hybrid DFT (HSE06) predicts that Ba2 Ca4 Hf1 O8 (I4/mmm, No. 139) (remark: doubtful: the cell and its end members may not have kept one structure) has an energy of mixing from Ba6HfO8 and Ca6HfO8 in the Fm-3m structure of 139.8 meV/atom.